DFT results

- Ruddlesden–Popper Sr₃Ti₂O₇, under biaxial strain of -0.75% in the (100) plane: rigid-ion Morse (force field) strain-induced change in total energy 1.065 meV per atom, mean in-plane stress (negative in compression) -1.749 GPa